Simulation summary

Mg2SnSiN4 [I-42m], +1% uniaxial strain along [001] by HSE06 => calculated E_g^dir 3.254 eV, median energy of optical transitions 8.985 eV, energy difference ΔE with respect to the unstrained lattice 0.637 meV per atom, uniaxial stress σ (positive in tension) 1.804 GPa
tetragonal Ba2O6SnTi [P4/mmm], in the Ba2ZrSnO6 lattice by PBE0 => calculated E_g^dir 3.749 eV
triclinic C20H16Br2 [P-1], at a pressure of 1.5 GPa by DD-r2SCANH => calculated E_g^dir 5.432 eV
tetragonal ordered AlAs0.8Sb0.2 [I-4], +2.25% uniaxial deformation along [001], cell otherwise fixed by LDA => calculated E_g^dir 1.417 eV